DFT results

With GGA-PBEsol, we obtain for ZrCu₂P₂ (P3̄m1) a magnetic moment of 0.00 μB/atom.